Computed values

Q: What does r2SCAN+U give for VZr9O20 [P1, triclinic]?
A: The mh* (6° from b) is 36 mₑ.

Q: What does r2SCAN give for NaPuAs2O7 [P1]?
A: The m*h (∥ [10−1]) is 5.0 mₑ.

Task: estimate the r2SCAN+rVV10 result for C4H6O2N2 [Pc].
Answer: hole eff. mass (5° from c) 1.8 mₑ, hole mass along the b-axis 6.5 mₑ and hole effective mass at 5° from the normal to the bc plane 14 mₑ

Q: What does r2SCAN+rVV10 give for BiCa4SbS [Cmcm, orthorhombic]?
A: The hole mass along the b-axis is 0.19 mₑ, the mh* along c is 0.80 mₑ and the mh* (∥ a) is 0.81 mₑ.

Q: What does r2SCAN give for CaGeF4 [Amm2]?
A: The mh* (∥ a) is 1.9 mₑ, the mh* along c is 4.6 mₑ and the hole mass along the b-axis is 5.3 mₑ.

Task: estimate the r2SCAN+U result for Ti6CCl12 [P1, triclinic].
Answer: m*h (∥ [01−1]) 15 mₑ and m*h (∥ [011]) 25 mₑ

Q: What does r2SCAN give for Y3Ca2Si3O13 [P6_3/m, hexagonal]?
A: The ab-plane hole mass is 10 mₑ and the mh* along c is 3.9 mₑ.

Task: estimate the r2SCAN result for ThMgIr2H6 [R-3m].
Answer: ab-plane hole mass 0.36 mₑ and mh* along c 0.53 mₑ

Task: estimate the r2SCAN result for Ru3Nb2Si2 [R3m, rhombohedral].
Answer: ab-plane hole mass 0.44 mₑ and mh* along c 2.9 mₑ

Q: What does r2SCAN give for Ca6Si3O11(OH)2 [P-1]?
A: The effective hole mass 20° away from the [1−10] direction is 16 mₑ and the effective hole mass 21° away from the [110] direction is 26 mₑ.

Task: estimate the r2SCAN result for RbUO6As [C2/c, monoclinic].
Answer: mh* (2° from c*) 3.1 mₑ, hole mass along the b-axis 3.5 mₑ and hole band mass in a direction inclined at 2° to [100] 5.1 mₑ

Q: What does r2SCAN give for PbAg2F4 [I4_1/amd, tetragonal]?
A: The ab-plane hole mass is 3.7 mₑ and the mh* along c is 30 mₑ.

Q: What does r2SCAN+U+rVV10 give for CsScVBr6 [P312]?
A: The ab-plane hole mass is 28 mₑ.

Task: estimate the r2SCAN result for AgB3O5 [Pna2_1, orthorhombic].
Answer: mh* along c 5.9 mₑ and hole mass along the b-axis 10 mₑ

Q: What does r2SCAN+rVV10 give for Rb2PbPuTe4 [P2/m]?
A: The hole band mass in a direction inclined at 4° to [100] is 0.73 mₑ, the hole mass along the b-axis is 1.9 mₑ and the mh* (4° from c*) is 6.4 mₑ.

Task: estimate the r2SCAN result for Cs3La(N3)6 [P-1].
Answer: hole effective mass at 13° from the normal to the bc plane 7.7 mₑ and mh* (15° from b) 23 mₑ

Task: estimate the r2SCAN result for V2CoSe4 [C2/m, monoclinic].
Answer: hole mass along the b-axis 0.53 mₑ, hole eff. mass (3° from c) 0.58 mₑ and hole effective mass at 3° from the normal to the bc plane 1.6 mₑ

Task: estimate the r2SCAN+rVV10 result for NpYK2Se4 [P2/m, monoclinic].
Answer: hole mass along the b-axis 0.31 mₑ, hole effective mass at 10° from the normal to the bc plane 12 mₑ and hole eff. mass (10° from c) 36 mₑ

Task: estimate the r2SCAN result for TaLi4N3 [Ibca, orthorhombic].
Answer: hole mass along the b-axis 2.3 mₑ, mh* (∥ a) 3.0 mₑ and mh* along c 3.1 mₑ

Task: estimate the r2SCAN+rVV10 result for Mg2TeS [R3m, rhombohedral].
Answer: ab-plane hole mass 0.64 mₑ and mh* along c 25 mₑ

Task: estimate the r2SCAN+U result for MnRb3F7 [P4/mbm, tetragonal].
Answer: ab-plane hole mass 4.2 mₑ and mh* along c 12 mₑ

Q: What does r2SCAN give for PbMg3(CO3)4 [R32]?
A: The ab-plane hole mass is 2.8 mₑ and the mh* along c is 11 mₑ.

Task: estimate the r2SCAN+rVV10 result for SrCl2·2H2O [C2/c].
Answer: hole eff. mass (9° from c) 0.85 mₑ, hole effective mass at 9° from the normal to the bc plane 7.9 mₑ and hole mass along the b-axis 13 mₑ

Task: estimate the r2SCAN+U result for TlLa2NiO6 [P21/c].
Answer: mh* (20° from c*) 0.61 mₑ, hole band mass in a direction inclined at 20° to [100] 2.2 mₑ and hole mass along the b-axis 2.2 mₑ

Q: What does r2SCAN+rVV10 give for NaIrCl4 [C2/m]?
A: The hole mass along the b-axis is 1.9 mₑ, the hole eff. mass (5° from c) is 2.5 mₑ and the hole effective mass at 5° from the normal to the bc plane is 9.1 mₑ.

Q: What does r2SCAN+rVV10 give for NpLaTl2Se4 [P2/m, monoclinic]?
A: The hole mass along the b-axis is 0.30 mₑ.

Task: estimate the r2SCAN+rVV10 result for Ca2AgTlBr6 [R3, rhombohedral].
Answer: ab-plane hole mass 4.5 mₑ and mh* along c 3.8 mₑ

Task: estimate the r2SCAN+rVV10 result for Mg2RbCs3Br8 [P-3m1, trigonal].
Answer: ab-plane hole mass 31 mₑ and mh* along c 46 mₑ

Q: What does r2SCAN give for Na2Ca2WO6 [C2/m]?
A: The hole mass along the b-axis is 3.4 mₑ, the mh* normal to the bc plane is 5.1 mₑ and the mh* along c is 24 mₑ.

Task: estimate the r2SCAN+rVV10 result for Cs2ZnTe2 [Ibam].
Answer: mh* (∥ a) 0.98 mₑ, mh* along c 1.2 mₑ and hole mass along the b-axis 21 mₑ

Q: What does r2SCAN+rVV10 give for Au2KCsSe2 [Amm2, orthorhombic]?
A: The mh* (∥ a) is 0.59 mₑ, the hole mass along the b-axis is 0.91 mₑ and the mh* along c is 2.6 mₑ.

Q: What does r2SCAN+rVV10 give for C15H10F6S2 [P-1, triclinic]?
A: The effective hole mass 2° away from the [1−1−1] direction is 4.3 mₑ.